Calculated properties

With DD-RSH-CAM, we obtain for Rb2LiSb (F-43m, #216) a computed lowest direct bandgap of 1.718 eV. With sX-LDA, we obtain for BeIn2SiN4 (I-42m, #121) a computed lowest direct bandgap of 2.111 eV.